Computed values

Calculations on an O atom (neighbours Zn at 2.02 Å (which has 4 O), Zn at 2.03 Å (4 O), In at 2.10 Å (5 O), In at 2.23 Å (5 O)) in amorphous In-Zn oxide (In:Zn = 1:5) (defect-free, quenched sample 4, 1 eV broadening, energy scale calibrated to ZnO's measured peak) with LAK with a full core hole on r2SCAN geometries (remark: such values missed their lab check; a learned potential made the glass) yield an onset of the O K-edge absorption (where the cross-section reaches 0.25 Mb) of 531.46 eV, a centroid of the O K-edge absorption (over 528 to 548 eV) of 538.51 eV, a peak energy of the O K-edge absorption (1st of 4 peaks) of 532.8 eV, a peak energy of the O K-edge absorption (2nd of 4 peaks) of 538.5 eV, a peak energy of the O K-edge absorption (3rd of 4 peaks) of 542.9 eV and a peak energy of the O K-edge absorption (4th of 4 peaks) of 547.2 eV.

Calculations on an O atom (neighbours In at 2.09 Å (which has 6 O), In at 2.11 Å (6 O), In at 2.19 Å (5 O); 3.45 Å from the defect) at an O vacancy (charge 0; the missing O was bonded to 4 In; nearest metals In at 2.1 Å, In at 2.2 Å, In at 2.6 Å, In at 2.7 Å and Zn at 3.3 Å) in amorphous InZnO_x (In/Zn = 5/1) (smeared by 1 eV, energy axis anchored to the peak position measured for ZnO) with LAK with a full core hole on r2SCAN geometries (remark: such values missed their lab check; a learned potential made the glass; the structure isn't a minimum in HSE06) yield an onset of the O K-edge absorption (where the cross-section reaches 0.25 Mb) of 530.43 eV, a centroid of the O K-edge absorption (over 528 to 548 eV) of 538.21 eV, a peak energy of the O K-edge absorption (1st of 2 peaks) of 532.6 eV and a peak energy of the O K-edge absorption (2nd of 2 peaks) of 539.5 eV.

Calculations on an O atom (neighbours Ga at 1.89 Å (which has 4 O), Ga at 1.89 Å (4 O), Zn at 2.09 Å (5 O), Zn at 2.16 Å (4 O)) in amorphous GaZnO_x (Ga/Zn = 1/1) (sample 5, generated by quenching, no defect introduced, smeared by 1 eV, energy axis anchored to the peak position measured for ZnO) with r2SCAN with a full core hole (remark: such values missed their lab check; a learned potential made the glass) yield an onset of the O K-edge absorption (where the cross-section reaches 0.25 Mb) of 533.13 eV, a centroid of the O K-edge absorption (over 528 to 548 eV) of 538.56 eV, a peak energy of the O K-edge absorption (1st of 2 peaks) of 535.3 eV and a peak energy of the O K-edge absorption (2nd of 2 peaks) of 544.2 eV.

Calculations on an O atom (neighbours Ga at 1.85 Å (which has 4 O), Ga at 1.87 Å (4 O), Ga at 1.97 Å (5 O)) (the lower in binding energy of 2 such) in amorphous GaZnO_x (Ga/Zn = 2/1) (sample 3, generated by quenching, no defect introduced, smeared by 1 eV, energy axis anchored to the peak position measured for ZnO) with r2SCAN with a full core hole (remark: such values missed their lab check; a learned potential made the glass) yield an onset of the O K-edge absorption (where the cross-section reaches 0.25 Mb) of 532.93 eV, a centroid of the O K-edge absorption (over 528 to 548 eV) of 538.83 eV, a peak energy of the O K-edge absorption (1st of 2 peaks) of 534.8 eV and a peak energy of the O K-edge absorption (2nd of 2 peaks) of 537.2 eV.

Calculations on an O atom (neighbours In at 2.13 Å (which has 4 O), In at 2.13 Å (5 O), Zn at 2.17 Å (4 O), In at 2.27 Å (5 O); 2.28 Å from the defect) at an O vacancy (charge +2; the missing O was bonded to 3 In and 1 Ga; nearest metals In at 2.4 Å, In at 2.6 Å, Ga at 2.7 Å, In at 3.0 Å and Zn at 3.6 Å) in reduced-density amorphous InGaZnO$_4$ (ρ = 4.75 g cm⁻³) (smeared by 1 eV, energy axis anchored to the peak position measured for ZnO) with r2SCAN with half a core hole (remark: such values missed their lab check; a learned potential made the glass; the structure isn't a minimum in HSE06; includes a lasting rearrangement of the glass) yield an onset of the O K-edge absorption (where the cross-section reaches 0.25 Mb) of 531.23 eV, a centroid of the O K-edge absorption (over 528 to 548 eV) of 538.24 eV, a peak energy of the O K-edge absorption (1st of 3 peaks) of 533.0 eV, a peak energy of the O K-edge absorption (2nd of 3 peaks) of 536.9 eV and a peak energy of the O K-edge absorption (3rd of 3 peaks) of 539.7 eV.

Calculations on an O atom (neighbours Ga at 1.84 Å (which has 4 O), In at 2.14 Å (5 O), In at 2.15 Å (6 O)) in amorphous InGaO_x (In/Ga = 2/1) (sample 6, generated by quenching, no defect introduced, smeared by 1 eV, energy axis anchored to the peak position measured for ZnO) with r2SCAN with half a core hole (remark: such values missed their lab check; a learned potential made the glass) yield an onset of the O K-edge absorption (where the cross-section reaches 0.25 Mb) of 531.70 eV, a centroid of the O K-edge absorption (over 528 to 548 eV) of 538.76 eV, a peak energy of the O K-edge absorption (1st of 4 peaks) of 533.2 eV, a peak energy of the O K-edge absorption (2nd of 4 peaks) of 534.8 eV, a peak energy of the O K-edge absorption (3rd of 4 peaks) of 541.0 eV and a peak energy of the O K-edge absorption (4th of 4 peaks) of 543.9 eV.

Calculations on an O atom (neighbours Ga at 1.88 Å (which has 4 O), Zn at 1.97 Å (4 O), Zn at 2.08 Å (4 O), In at 2.18 Å (6 O)) in amorphous 4:2:3 indium-gallium-zinc oxide (sample 5, generated by quenching, no defect introduced, smeared by 1 eV, energy axis anchored to the peak position measured for ZnO) with r2SCAN with half a core hole (remark: such values missed their lab check; a learned potential made the glass) yield an onset of the O K-edge absorption (where the cross-section reaches 0.25 Mb) of 532.56 eV, a centroid of the O K-edge absorption (over 528 to 548 eV) of 538.92 eV, a peak energy of the O K-edge absorption (1st of 3 peaks) of 534.6 eV, a peak energy of the O K-edge absorption (2nd of 3 peaks) of 538.6 eV and a peak energy of the O K-edge absorption (3rd of 3 peaks) of 543.1 eV.

With r2SCAN with a full core hole, we obtain for an O atom (neighbours Ga at 1.89 Å (which has 4 O), Zn at 2.11 Å (5 O), In at 2.19 Å (6 O), In at 2.43 Å (5 O)) in amorphous In-Ga-Zn oxide (In:Ga:Zn = 2:3:1) (defect-free, quenched sample 5, 1 eV broadening, energy scale calibrated to ZnO's measured peak) (remark: such values missed their lab check; a learned potential made the glass) an onset of the O K-edge absorption (where the cross-section reaches 0.25 Mb) of 531.54 eV, a centroid of the O K-edge absorption (over 528 to 548 eV) of 538.36 eV, a peak energy of the O K-edge absorption (1st of 3 peaks) of 533.2 eV, a peak energy of the O K-edge absorption (2nd of 3 peaks) of 537.7 eV and a peak energy of the O K-edge absorption (3rd of 3 peaks) of 540.4 eV.

With LAK with a full core hole on r2SCAN geometries, we obtain for an O atom (neighbours Ga at 1.88 Å (which has 4 O), In at 2.22 Å (6 O), In at 2.23 Å (6 O), In at 2.35 Å (6 O)) in amorphous 3:2:1 indium-gallium-zinc oxide (sample 1, generated by quenching, no defect introduced, smeared by 1 eV, energy axis anchored to the peak position measured for ZnO) (remark: such values missed their lab check; a learned potential made the glass) an onset of the O K-edge absorption (where the cross-section reaches 0.25 Mb) of 532.11 eV, a centroid of the O K-edge absorption (over 528 to 548 eV) of 538.17 eV, a peak energy of the O K-edge absorption (1st of 2 peaks) of 534.1 eV and a peak energy of the O K-edge absorption (2nd of 2 peaks) of 538.6 eV.

With r2SCAN with a full core hole, we obtain for an O atom (neighbours Zn at 1.91 Å (which has 4 O), In at 2.04 Å (4 O), In at 2.11 Å (5 O); 2.33 Å from the defect) at an O vacancy (charge 0; the missing O was bonded to 2 In and 2 Zn; nearest metals Zn at 1.5 Å, In at 1.9 Å, In at 2.3 Å, Zn at 2.3 Å and Zn at 3.5 Å) in amorphous In-Ga-Zn oxide (In:Ga:Zn = 3:1:1) (1 eV broadening, energy scale calibrated to ZnO's measured peak) (remark: such values missed their lab check; a learned potential made the glass; it may ionize in a larger cell) an onset of the O K-edge absorption (where the cross-section reaches 0.25 Mb) of 531.08 eV, a centroid of the O K-edge absorption (over 528 to 548 eV) of 538.48 eV, a peak energy of the O K-edge absorption (1st of 3 peaks) of 533.7 eV, a peak energy of the O K-edge absorption (2nd of 3 peaks) of 539.5 eV and a peak energy of the O K-edge absorption (3rd of 3 peaks) of 544.0 eV.

With LAK with a full core hole on r2SCAN geometries, we obtain for an O atom (neighbours In at 2.09 Å (which has 5 O), In at 2.15 Å (7 O), Zn at 2.17 Å (5 O), In at 2.18 Å (5 O)) in amorphous 3:1:2 indium-gallium-zinc oxide (sample 7, generated by quenching, no defect introduced, smeared by 1 eV, energy axis anchored to the peak position measured for ZnO) (remark: such values missed their lab check; a learned potential made the glass) an onset of the O K-edge absorption (where the cross-section reaches 0.25 Mb) of 531.69 eV, a centroid of the O K-edge absorption (over 528 to 548 eV) of 538.18 eV, a peak energy of the O K-edge absorption (1st of 3 peaks) of 533.3 eV, a peak energy of the O K-edge absorption (2nd of 3 peaks) of 536.5 eV and a peak energy of the O K-edge absorption (3rd of 3 peaks) of 538.4 eV.

Calculations on an O atom (neighbours Ga at 1.88 Å (which has 5 O), Ga at 1.88 Å (4 O), Ga at 1.97 Å (5 O)) in amorphous GaZnO_x (Ga/Zn = 5/1) (sample 1, generated by quenching, no defect introduced, smeared by 1 eV, energy axis anchored to the peak position measured for ZnO) with LAK with a full core hole on r2SCAN geometries (remark: such values missed their lab check; a learned potential made the glass) yield an onset of the O K-edge absorption (where the cross-section reaches 0.25 Mb) of 532.90 eV, a centroid of the O K-edge absorption (over 528 to 548 eV) of 538.68 eV, a peak energy of the O K-edge absorption (1st of 3 peaks) of 534.5 eV, a peak energy of the O K-edge absorption (2nd of 3 peaks) of 536.7 eV and a peak energy of the O K-edge absorption (3rd of 3 peaks) of 542.3 eV.

With r2SCAN with a full core hole, we obtain for an O atom (neighbours In at 2.09 Å (which has 5 O), In at 2.18 Å (6 O), In at 2.22 Å (6 O), In at 2.27 Å (6 O)) in am-In$_2$O$_3$ (sample 7, generated by quenching, no defect introduced, smeared by 1 eV, energy axis anchored to the peak position measured for ZnO) (remark: such values missed their lab check; a learned potential made the glass) an onset of the O K-edge absorption (where the cross-section reaches 0.25 Mb) of 531.75 eV, a centroid of the O K-edge absorption (over 528 to 548 eV) of 537.88 eV, a peak energy of the O K-edge absorption (1st of 3 peaks) of 533.4 eV, a peak energy of the O K-edge absorption (2nd of 3 peaks) of 536.9 eV and a peak energy of the O K-edge absorption (3rd of 3 peaks) of 538.5 eV.

With r2SCAN with a full core hole, we obtain for an O atom (of a hydroxyl; neighbours Ga at 2.08 Å (which has 6 O), In at 2.14 Å (5 O), Ga at 2.16 Å (5 O); H at 0.992 Å; 0.99 Å from the defect) at interstitial H (charge +1; as a hydroxyl; nearest metals In at 2.6 Å, Ga at 2.6 Å, Ga at 2.7 Å, In at 2.9 Å and In at 2.9 Å) in amorphous InGaO_x (In/Ga = 3/1) (smeared by 1 eV, energy axis anchored to the peak position measured for ZnO) (remark: such values missed their lab check; a learned potential made the glass) an onset of the O K-edge absorption (where the cross-section reaches 0.25 Mb) of 533.80 eV, a centroid of the O K-edge absorption (over 528 to 548 eV) of 539.55 eV, a peak energy of the O K-edge absorption (1st of 2 peaks) of 537.4 eV and a peak energy of the O K-edge absorption (2nd of 2 peaks) of 540.0 eV.

With r2SCAN with a full core hole, we obtain for an O atom (neighbours Zn at 2.05 Å (which has 4 O), In at 2.08 Å (4 O), In at 2.10 Å (6 O), In at 2.17 Å (5 O); 2.25 Å from the defect) at an O vacancy (charge +2; the missing O was bonded to 1 In and 3 Zn; nearest metals Zn at 1.9 Å, Zn at 2.4 Å, Zn at 2.4 Å, In at 2.6 Å and Zn at 3.1 Å) in amorphous In-Ga-Zn oxide (In:Ga:Zn = 2:1:2) (1 eV broadening, energy scale calibrated to ZnO's measured peak) (remark: such values missed their lab check; a learned potential made the glass) an onset of the O K-edge absorption (where the cross-section reaches 0.25 Mb) of 531.73 eV, a centroid of the O K-edge absorption (over 528 to 548 eV) of 538.57 eV, a peak energy of the O K-edge absorption (1st of 2 peaks) of 533.9 eV and a peak energy of the O K-edge absorption (2nd of 2 peaks) of 538.3 eV.

With r2SCAN with a full core hole, we obtain for an O atom (neighbours Ga at 1.80 Å (which has 4 O), Ga at 1.92 Å (4 O), In at 2.22 Å (6 O); 3.12 Å from the defect) at an O vacancy (charge 0; the missing O was bonded to 3 Ga; nearest metals Ga at 1.5 Å, Ga at 1.6 Å, Ga at 2.6 Å, In at 3.1 Å and Ga at 3.4 Å) in amorphous InGaO_x (In/Ga = 1/2) (smeared by 1 eV, energy axis anchored to the peak position measured for ZnO) (remark: such values missed their lab check; a learned potential made the glass) an onset of the O K-edge absorption (where the cross-section reaches 0.25 Mb) of 532.42 eV, a centroid of the O K-edge absorption (over 528 to 548 eV) of 538.71 eV, a peak energy of the O K-edge absorption (1st of 4 peaks) of 534.1 eV, a peak energy of the O K-edge absorption (2nd of 4 peaks) of 536.2 eV, a peak energy of the O K-edge absorption (3rd of 4 peaks) of 538.1 eV and a peak energy of the O K-edge absorption (4th of 4 peaks) of 547.1 eV.

Calculations on an O atom (neighbours Ga at 1.83 Å (which has 4 O), Zn at 2.00 Å (4 O), Zn at 2.04 Å (4 O), In at 2.22 Å (5 O)) in amorphous 2:1:1 indium-gallium-zinc oxide (sample 7, generated by quenching, no defect introduced, smeared by 1 eV, energy axis anchored to the peak position measured for ZnO) with r2SCAN with half a core hole (remark: such values missed their lab check; a learned potential made the glass) yield an onset of the O K-edge absorption (where the cross-section reaches 0.25 Mb) of 532.49 eV, a centroid of the O K-edge absorption (over 528 to 548 eV) of 539.19 eV, a peak energy of the O K-edge absorption (1st of 2 peaks) of 537.8 eV and a peak energy of the O K-edge absorption (2nd of 2 peaks) of 541.0 eV.

Calculations on an O atom (neighbours Ga at 1.89 Å (which has 5 O), Zn at 1.99 Å (4 O), Zn at 1.99 Å (4 O), Zn at 2.00 Å (4 O)) in amorphous 1:3:2 indium-gallium-zinc oxide (sample 8, generated by quenching, no defect introduced, smeared by 1 eV, energy axis anchored to the peak position measured for ZnO) with r2SCAN with a full core hole (remark: such values missed their lab check; a learned potential made the glass) yield an onset of the O K-edge absorption (where the cross-section reaches 0.25 Mb) of 532.64 eV, a centroid of the O K-edge absorption (over 528 to 548 eV) of 538.86 eV and a peak energy of the O K-edge absorption (the only peak) of 538.7 eV.

Calculations on an O atom (neighbours In at 2.06 Å (which has 5 O), In at 2.09 Å (6 O), In at 2.15 Å (6 O)) in amorphous In-Zn oxide (In:Zn = 2:1) (defect-free, quenched sample 7, 1 eV broadening, energy scale calibrated to ZnO's measured peak) with LAK with a full core hole on r2SCAN geometries (remark: such values missed their lab check; a learned potential made the glass) yield an onset of the O K-edge absorption (where the cross-section reaches 0.25 Mb) of 531.33 eV, a centroid of the O K-edge absorption (over 528 to 548 eV) of 538.29 eV, a peak energy of the O K-edge absorption (1st of 3 peaks) of 533.6 eV, a peak energy of the O K-edge absorption (2nd of 3 peaks) of 541.4 eV and a peak energy of the O K-edge absorption (3rd of 3 peaks) of 544.7 eV.

Calculations on an O atom (neighbours Ga at 1.87 Å (which has 4 O), Ga at 1.91 Å (4 O), Zn at 2.00 Å (4 O), Zn at 2.38 Å (5 O)) in amorphous GaZnO_x (Ga/Zn = 1/2) (sample 2, generated by quenching, no defect introduced, smeared by 1 eV, energy axis anchored to the peak position measured for ZnO) with r2SCAN with half a core hole (remark: such values missed their lab check; a learned potential made the glass) yield an onset of the O K-edge absorption (where the cross-section reaches 0.25 Mb) of 532.75 eV, a centroid of the O K-edge absorption (over 528 to 548 eV) of 538.97 eV, a peak energy of the O K-edge absorption (1st of 3 peaks) of 535.0 eV, a peak energy of the O K-edge absorption (2nd of 3 peaks) of 536.9 eV and a peak energy of the O K-edge absorption (3rd of 3 peaks) of 539.6 eV.

Calculations on the O atom (of those within 4 Å) whose 1s level changes most at an O vacancy (charge +2) in amorphous InZnO_x (In/Zn = 1/3) with LAK with a full core hole on r2SCAN geometries (remark: such values missed their lab check; a learned potential made the glass; some sites include a lasting rearrangement of the glass) yield an onset of the O K-edge absorption (where the cross-section reaches 0.25 Mb, with 1 eV broadening, calibrated to ZnO's measured peak, mean over the 8 sites where it's bonded to 4 Zn) of 531.42 eV, a centroid of the O K-edge absorption (over 528 to 548 eV, with 1 eV broadening, calibrated to ZnO's measured peak, mean over 34 sites) of 538.40 eV, a centroid of the O K-edge absorption (over 528 to 548 eV, with 1 eV broadening, calibrated to ZnO's measured peak, lowest of 34 sites) of 537.50 eV, a centroid of the O K-edge absorption (over 528 to 548 eV, with 1 eV broadening, calibrated to ZnO's measured peak, highest of 34 sites) of 539.08 eV, a scatter (1σ) of the centroid of the O K-edge absorption (over 34 sites) of 0.30 eV and a centroid of the O K-edge absorption (over 528 to 548 eV, with 1 eV broadening, calibrated to ZnO's measured peak, mean over the 8 sites where it's bonded to 2 In and 2 Zn) of 538.21 eV.

With r2SCAN with half a core hole, we obtain for an O atom (neighbours Ga at 1.94 Å (which has 5 O), Ga at 1.95 Å (5 O), In at 2.19 Å (6 O), In at 2.41 Å (5 O)) in amorphous InGaO_x (In/Ga = 1/5) (sample 1, generated by quenching, no defect introduced, smeared by 1 eV, energy axis anchored to the peak position measured for ZnO) (remark: such values missed their lab check; a learned potential made the glass) an onset of the O K-edge absorption (where the cross-section reaches 0.25 Mb) of 532.02 eV, a centroid of the O K-edge absorption (over 528 to 548 eV) of 539.01 eV, a peak energy of the O K-edge absorption (1st of 2 peaks) of 534.4 eV and a peak energy of the O K-edge absorption (2nd of 2 peaks) of 541.6 eV.

With LAK with a full core hole on r2SCAN geometries, we obtain for an O atom (neighbours Ga at 1.86 Å (which has 4 O), Zn at 2.07 Å (4 O), Zn at 2.19 Å (4 O), In at 2.20 Å (5 O); 2.89 Å from the defect) at an O vacancy (charge 0; the missing O was bonded to 1 In, 1 Ga and 2 Zn; nearest metals Zn at 1.8 Å, In at 1.9 Å, Zn at 1.9 Å, Ga at 2.5 Å and Zn at 3.4 Å) in amorphous 1:1:2 indium-gallium-zinc oxide (smeared by 1 eV, energy axis anchored to the peak position measured for ZnO) (remark: such values missed their lab check; a learned potential made the glass) an onset of the O K-edge absorption (where the cross-section reaches 0.25 Mb) of 532.30 eV, a centroid of the O K-edge absorption (over 528 to 548 eV) of 537.89 eV, a peak energy of the O K-edge absorption (1st of 2 peaks) of 533.7 eV and a peak energy of the O K-edge absorption (2nd of 2 peaks) of 535.6 eV.

Calculations on an O atom (neighbours Zn at 1.94 Å (which has 4 O), In at 2.13 Å (5 O), In at 2.24 Å (5 O), In at 2.24 Å (6 O)) in amorphous InZnO_x (In/Zn = 1/1) (sample 6, generated by quenching, no defect introduced, smeared by 1 eV, energy axis anchored to the peak position measured for ZnO) with LAK with a full core hole on r2SCAN geometries (remark: such values missed their lab check; a learned potential made the glass) yield an onset of the O K-edge absorption (where the cross-section reaches 0.25 Mb) of 531.57 eV, a centroid of the O K-edge absorption (over 528 to 548 eV) of 538.22 eV, a peak energy of the O K-edge absorption (1st of 4 peaks) of 533.5 eV, a peak energy of the O K-edge absorption (2nd of 4 peaks) of 538.1 eV, a peak energy of the O K-edge absorption (3rd of 4 peaks) of 540.6 eV and a peak energy of the O K-edge absorption (4th of 4 peaks) of 545.5 eV.